Computed values

At the SCAN0 level, Al$_2$InBNP$_3$ (Cm) (remark: doubtful: it includes the strain energy of another functional's geometry) shows an energy relative to the composition-weighted average of Al$_3$BNP$_3$ and In$_3$BNP$_3$ in their Cm forms of -70.24 meV per atom.